magnesium nickel boride (MgNi5B2) (Immm), (100)-oriented surface, nonmagnetic calculation by r2SCAN meta-GGA => surface energy 2.11 J/m2
Mn-Co-Ga compound Mn3Co3Ga2 (P-4m2), (100)-oriented surface by r2SCAN meta-GGA => surface energy 2.02 J/m2
CdSe (P3221), (10-12) surface by r²SCAN+rVV10 (remark: perhaps lowered by a distortion) => surface energy 0.44 J/m2
Pr2PdGa7 (P-4m2), (110) surface by r2SCAN meta-GGA => surface energy 0.97 J/m2
C49 HfSi2 (Cmcm), (001) surface by r2SCAN meta-GGA => surface energy 1.51 J/m2
ScFe3Si2 (Pmmn), (103) surface by r2SCAN meta-GGA => surface energy 2.16 J/m2
orthorhombic GaLaO3 (Pnma), (101)-oriented surface by r2SCAN meta-GGA (remark: perhaps lowered by a distortion) => surface energy 1.41 J/m2
inverse perovskite InNNd3, (110)-oriented surface by r2SCAN meta-GGA => surface energy 1.21 J/m2
indium gallium aluminum oxide (InGa2AlO6) (C2/c), (100)-oriented surface by r2SCAN meta-GGA => surface energy 1.24 J/m2
GeLi2MgTe4 (I-4), (121)-oriented surface by r²SCAN+rVV10 => surface energy 0.48 J/m2
ordered HgSe0.75S0.25 (P3221), (01-11)-oriented surface by r²SCAN+rVV10 => surface energy 0.39 J/m2
Sr2IrO5 (Pnma), (102) surface by r2SCAN meta-GGA => surface energy 0.87 J/m2
CrNbO14P4 (P1), (110)-oriented surface by r²SCAN+U => surface energy 1.19 J/m2
Cl8NSc5 (C2/m), (100)-oriented surface by r2SCAN meta-GGA => surface energy 0.12 J/m2
Ga2Se2Te (Cc), (13-3)-oriented surface by r²SCAN+rVV10 => surface energy 0.52 J/m2
Ni-Rh-Sn compound NiRhSn4 (P4/mmm), (201)-oriented surface, nonmagnetic calculation by r2SCAN meta-GGA => surface energy 0.81 J/m2